First-principles data

Crystal & Case & Theory & Remark & Segregation energy relative to the equivalent site in bulk Al3Sc (negative if bound), most stable site [eV] \\
\hline
Σ5 (210)[001] symmetric tilt grain boundary of Cu3Au-type Al3Sc with substitutional Ni on Sc sites & areal solute density 0.89 atoms/nm² & r2SCAN & not checked against measurements & -1.21 \\